Computed values

rev-vdW-DF2 run on reaction Ru(hfac)2(CO)2* → Ru(hfac)2(CO)* + CO* on Ru(0001) precovered with 12.6 Si per nm², 1.59 nm² cell, hfac: hexafluoroacetylacetonate (remark: the layer has a lower arrangement that the search missed; the surface itself rearranges; the search may have missed a lower arrangement of the layer) finished: transition-state Ru–C bond length for the bond being broken = 2.73 Å, transition-state imaginary-mode wavenumber with immobile slab atoms, sign dropped = 85 cm⁻¹, q_Bader(ads) at the TS = -2.45 e, ZPE(TS) − ZPE(reactant state) = 0.00 eV
rev-vdW-DF2 run on reaction Ru(dmbd)(CO)2* → Ru(dmbd)(CO)* + CO* on Al/Ru-terminated RuAl(110), dmbd: 2,3-dimethylbutadiene finished: transition-state Ru–C bond length for the bond being broken = 2.43 Å, transition-state imaginary-mode wavenumber with immobile slab atoms, sign dropped = 185 cm⁻¹, q_Bader(ads) at the TS = -1.47 e, ZPE(TS) − ZPE(reactant state) = -0.02 eV